DFT results

| Crystal | Symmetry | System | Method | Remark | Result | observed |
|---|---|---|---|---|---|---|
| BZO | I4/mcm | - | PBEsol | - | theoretical density 6.236 g cm⁻³; average distance from each atom to its closest neighbor 2.262 Å; a-axis lattice constant 5.927 Å; lattice constant c 8.385 Å; ⟨d$_{NN}$⟩ (Ba site, 8-fold coordination) 2.944 Å | BaZrO3 (cubic, Pm-3m): density 6.26 g/cm³ (theoretical density) |
| WNb$_{3}$Se$_{7}$Te | P3m1 | (0001)-plane biaxial strain: +1.5%, cell clamped out of plane | r²SCAN+D3(BJ) | doubtful | electronic DOS in a window of about ±0.4 eV centered on the Fermi energy 0.551 states/eV per atom | - |
| NaMnGe$_{3}$O$_{8}$ | P$\bar{1}$ | - | PBE+U | - | net spin moment 0.31 μ_B/atom | - |
| rhodochrosite (MnCO3) | R-3c | - | PBE | - | largest local spin magnetic moment μ$_{spin}$ 4.495 Bohr magnetons | ordered moment 5 μB (calcite, for Mn) |
| hafnium titanium oxide (HfTi$_{3}$O$_{8}$) | Pmmm | uniaxial [010] strain of +1.6%, laterally clamped | r2SCAN | - | energy relative to the unstrained structure 3.734 meV/atom; longitudinal stress in uniaxial tension (+) or compression (−) 7.159 GPa | - |
| germanium | - | ultrathin sheet | PBE+D3(BJ) | - | work function 4.69 eV | - |
| Li2Fe3NbO8 | R-3m | - | WC | not the ground state | net spin moment 1.02 μ_B/atom | - |
| manganese cadmium oxide (Mn$_{3}$Cd$_{3}$O$_{8}$) | C2/m | +0.75% [010] uniaxial strain | PBEsol | - | d$_{max}$ from O to its first coordination shell 2.271 Å; average Poisson strain -0.186 % | - |
| zinc tin selenide (ZnSnSe$_{2}$) | Imma | - | optB88-vdW | - | electronic DOS in a window of about ±0.2 eV centered on the Fermi energy 0.188 states/eV per atom | - |
| Zn$_{2}$GeSiN$_{4}$ | P2$_{1}$ | - | HSE06@PBE | - | calculated energy gap 4.18 eV | - |
| InAlP2 | P-4m2 | -1% uniaxial strain along [001] | PBEsol | - | mean atomic volume 22.7 A^3/atom | - |
| vanadium niobium oxide (VNbO$_{4}$) | - | ultrathin sheet | PBEsol | - | electronic DOS in a window of about ±0.2 eV centered on the Fermi energy 0.597 states/eV per atom | - |
| Ga2AsSb | R3m | - | LDA | - | mean atomic volume 25.0 A^3/atom | - |
| AuBiNb2O6 | Pmm2 | -4.5% biaxial strain in the (100) plane, other dimensions held | PBEsol | - | average distance from each atom to its closest neighbor 2.028 Å; distance from gold to the closest atom in its first coordination shell 2.587 Å; d$_{max}$ from Au to its first coordination shell 3.199 Å | - |
| rocksalt cesium fluoride | - | - | PBEsol | - | static k value 10.0 | static permittivity 8.08 (NaCl structure, 300 K, 500 Hz to 20 MHz) |
| Pd$_{2}$SeS$_{3}$ | Pc | - | rev-vdW-DF2 | - | calculated energy gap 0.00 eV | - |